Calculated properties

Task: estimate the harmonic transition-state theory on r2SCAN+rVV10//rev-vdW-DF2 result for the surface reaction Al(CH₃CH(CH₂)CH₃)(C5H5)(ad) → Al(CH₃CH(CH₂)CH₃)(ad) + C5H5(ad) on Al-terminated Ni₂Al₃ (101̄1) (remark: the same calculation in rev-vdW-DF2 missed its lab check on barriers; no saddle, as the path falls straight to the products).
Answer: log10 k_f(200 °C) in s⁻¹ 10.4, log10 k_f(300 °C) in s⁻¹ 11.0, log10 k_f(400 °C) in s⁻¹ 11.4 and base-10 logarithm of the per-site reverse rate constant in s⁻¹ at 300 °C and unit coverages 3.3